First-principles data

Crystal & System & Theory & Remark & Result \\
\hline
otherwise H-covered Si(110) & reaction Si2H6(g) → Si2H5* + H* (dissociative adsorption) at two bonded surface atoms (bare Si and bare Si), 1.25 nm² cell & transition-state theory on RPBE//r²SCAN+rVV10 & r2SCAN+rVV10 missed its lab check on barriers & log10 of the rate in s⁻¹ per unoccupied site for gas-phase reactant at 1 Torr crossing the barrier at 400 °C -2.7; log10 of the rate in s⁻¹ per unoccupied site for gas-phase reactant at 1 Torr crossing the barrier at 600 °C -1.7; log10 of the rate in s⁻¹ per unoccupied site for gas-phase reactant at 1 Torr crossing the barrier at 800 °C -1.0; log10 of the rate in s⁻¹ per unoccupied site for gas-phase reactant at 1 Torr crossing the barrier at 1000 °C -0.5 \\
amorphous SiO2 with 4.1 OH/nm² & reaction O-SiH2I* + H2O → O-SiH2(OH)* + HI (co-reactant's ligand exchange; following O-H* + SiH2I2 → O-SiH2I* + HI; the grafted Si is bonded to one O of the surface), periodic surface cell, 1.45 nm² & transition-state theory on ωB97M-V//r²SCAN+rVV10 with a CCSD(T) cluster correction & r2SCAN+rVV10 missed its lab check on barriers; one patch of a glass that a learned potential made & log10 of the rate in s⁻¹ per unoccupied site for gas-phase reactant at 1 Torr crossing the barrier at 100 °C -4.1; log10 of the rate in s⁻¹ per unoccupied site for gas-phase reactant at 1 Torr crossing the barrier at 200 °C -3.1; log10 of the rate in s⁻¹ per unoccupied site for gas-phase reactant at 1 Torr crossing the barrier at 300 °C -2.4; log10 of the rate in s⁻¹ per unoccupied site for gas-phase reactant at 1 Torr crossing the barrier at 400 °C -1.9; log10 of the rate coefficient in s⁻¹ for crossing the barrier out of the adsorbed state at 100 °C 0.6; log10 of the rate coefficient in s⁻¹ for crossing the barrier out of the adsorbed state at 200 °C 2.8 \\
H-terminated Si(001)-(2×1) except at the reaction site & reaction NH3(g) → NH2* + H* (dissociative adsorption; NH2 goes to the Si atom and H to the Ge atom) at the two atoms of one dimer (bare Si and bare Ge), periodic surface cell, 2.36 nm² & transition-state theory on RPBE//r²SCAN+rVV10 & r2SCAN+rVV10 missed its lab check on barriers & log10 of the rate in s⁻¹ per unoccupied site for gas-phase reactant at 1 Torr crossing the barrier at 600 °C 2.0; log10 of the rate in s⁻¹ per unoccupied site for gas-phase reactant at 1 Torr crossing the barrier at 800 °C 2.2; log10 of the rate in s⁻¹ per unoccupied site for gas-phase reactant at 1 Torr crossing the barrier at 1000 °C 2.3; log10 of the rate coefficient in s⁻¹ for crossing the barrier out of the adsorbed state at 400 °C 6.4; log10 of the rate coefficient in s⁻¹ for crossing the barrier out of the adsorbed state at 600 °C 7.9; log10 of the rate coefficient in s⁻¹ for crossing the barrier out of the adsorbed state at 800 °C 8.8 \\
bare bixbyite In2O3(111) & etch step CH3Cl(g) → CH3 (on 1 O) + Cl (on 2 In) (CH3Cl breaking its C-Cl bond), 1.78 nm² cell & transition-state theory on RPBE//r²SCAN+rVV10 & not checked against measurements & log10 of the forward rate per vacant site (s⁻¹) from the gas at a reactant partial pressure of 1 Torr and 250 °C -13.6; log10 of the forward rate per vacant site (s⁻¹) from the gas at a reactant partial pressure of 1 Torr and 600 °C -7.1 \\
H-terminated Ge(001)-(2×1) except at the reaction site & reaction AsH3(g) → AsH2* + H* (dissociative adsorption) at the two atoms of one dimer (bare Ge and bare Ge), periodic surface cell, 2.56 nm² & transition-state theory on r²SCAN+rVV10 & this method missed its lab check on barriers & log10 of the rate in s⁻¹ per unoccupied site for gas-phase reactant at 1 Torr crossing the barrier at 300 °C 3.1; log10 of the rate in s⁻¹ per unoccupied site for gas-phase reactant at 1 Torr crossing the barrier at 400 °C 3.0; log10 of the rate in s⁻¹ per unoccupied site for gas-phase reactant at 1 Torr crossing the barrier at 500 °C 3.0; log10 of the rate coefficient in s⁻¹ for crossing the barrier out of the adsorbed state at 300 °C 7.5; log10 of the rate coefficient in s⁻¹ for crossing the barrier out of the adsorbed state at 400 °C 8.3; log10 of the rate coefficient in s⁻¹ for crossing the barrier out of the adsorbed state at 500 °C 8.8 \\
β-Si3N4(0001) with 6.0 NH2 and 6.0 NH per nm² & etch step (*N)2(*NH)SiF + H2O(g) → (*N)2SiF(OH)···*NH2 (H2O adding across the Si-N back bond (to *NH); biaxially strained by +4%), 1.62 nm² cell & transition-state theory on HSE06-D3(BJ)//r²SCAN+rVV10 with a CCSD(T) cluster correction & r2SCAN+rVV10 missed its lab check on barriers & log10 of the forward rate per vacant site (s⁻¹) from the gas at a reactant partial pressure of 1 Torr and 25 °C -20.2; log10 of the forward rate per vacant site (s⁻¹) from the gas at a reactant partial pressure of 1 Torr and 250 °C -10.9; log10 of the forward rate per vacant site (s⁻¹) from the gas at a reactant partial pressure of 1 Torr and 600 °C -5.8; common logarithm of the rate coefficient in s⁻¹ for crossing the barrier from the adsorbed state at 25 °C -16.6; common logarithm of the rate coefficient in s⁻¹ for crossing the barrier from the adsorbed state at 250 °C -5.0; common logarithm of the rate coefficient in s⁻¹ for crossing the barrier from the adsorbed state at 600 °C 1.1 \\
4H-SiC(0001), with one H on each top Si atom & reaction Si-H* + HfCl4 → Si-HfCl3* + HCl (ligand exchange on a hydrogen-ended surface), periodic surface cell, 0.98 nm² & transition-state theory on RPBE//r²SCAN+rVV10 & not checked against measurements; on the hexagonally stacked one of this polytype's two terraces & log10 of the rate in s⁻¹ per unoccupied site for gas-phase reactant at 1 Torr crossing the barrier at 100 °C -46.3; log10 of the rate in s⁻¹ per unoccupied site for gas-phase reactant at 1 Torr crossing the barrier at 200 °C -36.3; log10 of the rate in s⁻¹ per unoccupied site for gas-phase reactant at 1 Torr crossing the barrier at 300 °C -29.7; log10 of the rate in s⁻¹ per unoccupied site for gas-phase reactant at 1 Torr crossing the barrier at 400 °C -25.0 \\